{"formula": "α-cristobalite SiO2(101) with 4.9 single silanols per nm²", "case": "C atom (in C6H16HfN2; bonded to 3 H and C; one of 2 alike) of the adsorbed product of the step O-Hf(NEtMe)3* + H → O-Hf(NEtMe)2* + HNEtMe (earlier: Hf(NEtMe)4 binds at O-H and loses NEtMe as HNEtMe), coverage 0.61 per nm²", "xc": "r2SCAN ΔSCF on r2SCAN+rVV10 geometries", "remark": "its lab check passed, but had no case like this; the product may have lower forms", "BE(C 1s) relative to E_vac of the surface prior to adsorption (single-line experimental calibration) [eV]": 290.08}
{"formula": "Ir(111) slab with a p(2×2) array of O adatoms in threefold fcc positions (¼ monolayer)", "case": "C atom (bonded to 3 H and C; 2.7 Å above the adsorbate-free surface's top heavy atom) of intact adsorbed Ru(EtCp)2, adsorbed at a surface density of 0.98 × 10¹⁴ per cm²", "xc": "RPBE ΔSCF on r2SCAN+rVV10 geometries", "remark": "its lab check passed, but had no case like this; partly dissociated, with a bond stretched by over 18%; the hole is probably overscreened in this small cell", "binding energy E_b of the carbon 1s level with respect to the Fermi energy after calibration to one experimental line [eV]": 284.71}
{"formula": "Ru(0001)-p(2×2)-O (θ = 1/4, hcp sites)", "case": "C atom (bonded to H, 2 C and Ru; one of 9 alike) of intact adsorbed RuCp2, adsorbed at a surface density of 0.99 × 10¹⁴ per cm²", "xc": "r2SCAN ΔSCF on r2SCAN+rVV10 geometries", "remark": "its lab check passed, but had no case like this; the hole is probably overscreened in this small cell; a charge-transfer final state, so the main line may lie higher", "binding energy E_b of the carbon 1s level with respect to the Fermi energy after calibration to one experimental line [eV]": 284.85}
{"formula": "hydroxylated (0001) surface of α-Al₂O₃ with a bridging OH density of 15.3 nm⁻²", "case": "C atom (in C9H24HfN3; bonded to 2 H, N and C; one of 3 alike) of the adsorbed product of the step O-H* + Hf(NEtMe)4 → O-Hf(NEtMe)3* + HNEtMe, adsorbed at a surface density of 0.73 × 10¹⁴ per cm²", "xc": "PBEsol ΔSCF on r2SCAN+rVV10 geometries", "remark": "its lab check passed, but had no case like this; the product may have lower forms", "BE(C 1s) relative to E_vac of the surface prior to adsorption (single-line experimental calibration) [eV]": 289.30}
{"formula": "amorphous HfO₂ bearing 6.7 OH groups per square nanometer", "case": "C atom (bonded to 3 H and C; one of 3 alike) of intact adsorbed tBuCOOH, adsorbed at a surface density of 0.84 × 10¹⁴ per cm²", "xc": "PBEsol ΔSCF on r2SCAN+rVV10 geometries", "remark": "its lab check passed, but had no case like this; one small patch, and a learned potential made the glass; at best metastable, as a reacted form is lower", "BE(C 1s) relative to E_vac of the surface prior to adsorption (single-line experimental calibration) [eV]": 289.55}
{"formula": "bare Si(100), with buckled dimers (p(2×2))", "case": "C atom (bonded to O and Co, and to Si of the surface) of intact adsorbed Co(CO)3(NO), coverage 0.85 per nm²", "xc": "HSE06 ΔSCF on r2SCAN+rVV10 geometries", "remark": "its lab check passed, but had no case like this; less sure, as electrons probably drifted into a level that the hole pulls down", "BE(C 1s) relative to E_vac of the surface prior to adsorption (single-line experimental calibration) [eV]": 291.48}
{"formula": "bare Mo(110)", "case": "C atom (bonded to 2 H, C and Zn) of intact adsorbed ZnEt2, coverage 0.89 per nm²", "xc": "r2SCAN ΔSCF on r2SCAN+rVV10 geometries", "remark": "its lab check passed, but had no case like this; at best metastable, as a reacted form is lower", "binding energy E_b of the carbon 1s level with respect to the Fermi energy after calibration to one experimental line [eV]": 283.12}
{"formula": "bare NiSi(010), in the setting Pnma, whose b is the shortest axis", "case": "C atom (in CH3Al; bonded to 3 H and Al) of reacted AlHMe2 (split into CH4Al (on Ni and Si) and CH3 (on Si)), coverage 0.89 per nm²", "xc": "r2SCAN ΔSCF on r2SCAN+rVV10 geometries", "remark": "its lab check passed, but had no case like this; the thin slab distorts; the surface is metastable, as it has a lower form; other products may be lower", "binding energy E_b of the carbon 1s level with respect to the Fermi energy after calibration to one experimental line [eV]": 282.89}
{"formula": "clean Si-Co-Si trilayer-terminated CoSi₂(111)", "case": "C atom (bonded to O and Co; C-O 1.14 Å, C-Co 1.75 Å) of intact adsorbed Co(CO)3(NO), adsorbed at a surface density of 0.91 × 10¹⁴ per cm²", "xc": "PBEsol ΔSCF on r2SCAN+rVV10 geometries", "remark": "its lab check passed, but had no case like this; at best metastable, as a reacted form is lower", "binding energy E_b of the carbon 1s level with respect to the Fermi energy after calibration to one experimental line [eV]": 286.53}
{"formula": "bare Co(0001) surface", "case": "C atom (bonded to H and 2 C, and to Co of the surface; one of 2 alike) of intact adsorbed pyrrole, adsorbed at a surface density of 1.19 × 10¹⁴ per cm²", "xc": "RPBE ΔSCF on r2SCAN+rVV10 geometries", "remark": "its lab check passed, but had no case like this", "binding energy E_b of the carbon 1s level with respect to the Fermi energy after calibration to one experimental line [eV]": 284.44}
{"formula": "clean (110) surface of RuAl", "case": "C atom (bonded to H, 2 C and Ni, and to Ru of the surface; one of 2 alike) of intact adsorbed NiCp2, adsorbed at a surface density of 1.00 × 10¹⁴ per cm²", "xc": "r2SCAN ΔSCF on r2SCAN+rVV10 geometries", "remark": "its lab check passed, but had no case like this; partly dissociated, with a bond stretched by over 18%", "binding energy E_b of the carbon 1s level with respect to the Fermi energy after calibration to one experimental line [eV]": 284.22}
{"formula": "ZrO₂(-111) (monoclinic, hydroxylated, bridging OH at 4.5 nm⁻²)", "case": "C atom (in C7H12HfNO; bonded to H, 2 C and Hf; one of 5 alike) of the adsorbed product of the step O-Hf(C5H5)(NMe2)2* + H2O → O-Hf(C5H5)(NMe2)(OH)* + HNMe2 (earlier: HfCp(NMe2)3 binds at O-H and loses NMe2 as HNMe2), adsorbed at a surface density of 0.75 × 10¹⁴ per cm²", "xc": "r2SCAN ΔSCF on r2SCAN+rVV10 geometries", "remark": "its lab check passed, but had no case like this; the product may have lower forms", "BE(C 1s) relative to E_vac of the surface prior to adsorption (single-line experimental calibration) [eV]": 289.53}
{"formula": "β-Si₃N₄(0001) surface with 6.0 NH₂ and 6.0 NH groups per nm²", "case": "C atom (in C10H24MoN3; bonded to N and 3 C; one of 2 alike) of the adsorbed product of the step N-H* + Mo(NtBu)2(NMe2)2 → N-Mo(NtBu)2(NMe2)* + HNMe2, adsorbed at a surface density of 0.67 × 10¹⁴ per cm²", "xc": "HSE06 ΔSCF on r2SCAN+rVV10 geometries", "remark": "its lab check passed, but had no case like this; the product may have lower forms", "BE(C 1s) relative to E_vac of the surface prior to adsorption (single-line experimental calibration) [eV]": 290.31}
{"formula": "clean (110) surface of NiAl", "case": "C atom (bonded to 3 H and N) of intact adsorbed HNEtMe, adsorbed at a surface density of 1.08 × 10¹⁴ per cm²", "xc": "r2SCAN ΔSCF on r2SCAN+rVV10 geometries", "remark": "its lab check passed, but had no case like this; the hole is probably overscreened in this small cell", "binding energy E_b of the carbon 1s level with respect to the Fermi energy after calibration to one experimental line [eV]": 286.03}
{"formula": "bare Cu(111) surface", "case": "C atom (in C3H9GeO3; bonded to 3 H and O; one of 3 alike) of reacted Ge(OMe)4 (split into C3H9GeO3 (on Cu) and CH3O (on Cu)), adsorbed at a surface density of 1.14 × 10¹⁴ per cm²", "xc": "r2SCAN ΔSCF on r2SCAN+rVV10 geometries", "remark": "its lab check passed, but had no case like this; other products may be lower; the hole is probably overscreened in this small cell; a charge-transfer final state, so the main line may lie higher", "binding energy E_b of the carbon 1s level with respect to the Fermi energy after calibration to one experimental line [eV]": 286.47}
{"formula": "bare Rh(111) surface", "case": "C atom (in C2H5Zn; bonded to 3 H and C) of reacted ZnEt2 (split into C2H5Zn (on Rh) and C2H5 (on Rh)), adsorbed at a surface density of 1.01 × 10¹⁴ per cm²", "xc": "PBEsol ΔSCF on r2SCAN+rVV10 geometries", "remark": "its lab check passed, but had no case like this; other products may be lower; the hole is probably overscreened in this small cell; a charge-transfer final state, so the main line may lie higher", "binding energy E_b of the carbon 1s level with respect to the Fermi energy after calibration to one experimental line [eV]": 284.28}
{"formula": "gaseous tricarbonyl(2,3-dimethylbutadiene)ruthenium (Ru(dmbd)(CO)3)", "case": "C atom (bonded to 2 H, C and Ru; one of 2 alike), single molecule in vacuum", "xc": "PBEsol ΔSCF on r2SCAN+rVV10 geometries", "remark": "its lab check passed, but lacked some of these elements", "C 1s photoelectron peak position on a vacuum-referenced binding-energy scale calibrated with one experimental line [eV]": 289.96, "C 1s binding energy shift relative to C bonded to 4 H in gas-phase CH₄ [eV]": -0.88}
{"formula": "bare TiN(100)", "case": "C atom (bonded to 3 H and C) of intact adsorbed MeCHO, coverage 0.86 per nm²", "xc": "r2SCAN ΔSCF on r2SCAN+rVV10 geometries", "remark": "its lab check passed, but had no case like this; the hole is probably overscreened in this small cell", "binding energy E_b of the carbon 1s level with respect to the Fermi energy after calibration to one experimental line [eV]": 285.00}
{"formula": "H-terminated Si₀.₅Ge₀.₅(100)-(2×1) (one H per dimer atom)", "case": "C atom (in C4H9O; bonded to 2 H, O and C) of reacted butanal (turned into C4H9O (with H from the slab, on Si)), adsorbed at a surface density of 0.82 × 10¹⁴ per cm²", "xc": "PBEsol ΔSCF on r2SCAN+rVV10 geometries", "remark": "one random arrangement of the alloy; other products may be lower", "BE(C 1s) relative to E_vac of the surface prior to adsorption (single-line experimental calibration) [eV]": 290.68}
{"formula": "gaseous bis(1-dimethylamino-2-methyl-2-propoxo)nickel (Ni(dmamp)2)", "case": "C atom (bonded to O and 3 C; one of 2 alike), single molecule in vacuum", "xc": "HSE06 ΔSCF on r2SCAN+rVV10 geometries", "remark": "its lab check passed, but lacked some of these elements", "C 1s photoelectron peak position on a vacuum-referenced binding-energy scale calibrated with one experimental line [eV]": 291.12, "C 1s binding energy shift relative to C bonded to 4 H in gas-phase CH₄ [eV]": 0.28}
{"formula": "hydroxylated wz-ZnO(0001) (5.6 μ-OH nm⁻²)", "case": "C atom (in C3H9Si; bonded to 3 H and Si; one of 3 alike) of reacted SiMe3Cl (split into C3H9Si (on O) and Cl (on Zn)), adsorbed at a surface density of 0.92 × 10¹⁴ per cm²", "xc": "HSE06 ΔSCF on r2SCAN+rVV10 geometries", "remark": "its lab check passed, but had no case like this; the slab has an unscreened polarization field; the slab's own field lowers the top's lines by roughly 0.2 eV against the substrate's; other products may be lower", "BE(C 1s) relative to E_vac of the surface prior to adsorption (single-line experimental calibration) [eV]": 287.36}